Formula, Symmetry, Method, Imaginary part of the interband dielectric function at 0.5 eV, Imaginary part of the interband dielectric function at 0.75 eV, Imaginary part of the interband dielectric function at 1 eV, Imaginary part of the interband dielectric function at 1.25 eV, Imaginary part of the interband dielectric function at 1.5 eV, Imaginary part of the interband dielectric function at 2 eV
Al9Ir3Mg2, "Cmcm, No. 63", r²SCAN, 61, 48, 34, 28, 19, 16
GaV4GeN2, "P-6m2, No. 187", r²SCAN, 69, 67, 48, 39, 24, 15
PtRhTe2, Amm2, r²SCAN, 58, 37, 26, 28, 19, 18
Ga3MoTi4, "I4/mmm, No. 139", r²SCAN, 34, 35, 25, 22, 28, 28